We ran DFT (r2SCAN) on ruthenium on W sites in the tetragonal WSi₂(110) / N-terminated TiN(111) coincidence interface (substituting for W 0.2 Å from the interface plane, towards the TiN, one solute atom per 0.71 nm², matched at 4:9 surface cells, rotated by 0.2°, TiN strained by 1.2% and 0.4%) (remark: not checked against measurements; an idealized interface, with no sites tried inside the TiN) and found that its solute segregation energy, referenced to a substitutional site in bulk WSi₂ (negative values favour segregation) is -0.33 eV.
We ran DFT (r2SCAN) on W-site Si at the symmetric tilt grain boundary with (114) boundary plane and [1-10] tilt axis in C11b WSi₂ (substituting on the most open W site, one antisite atom per 0.82 nm²) (remark: not checked against measurements) and found that its solute segregation energy, referenced to a substitutional site in bulk WSi₂ (negative values favour segregation) is -1.95 eV.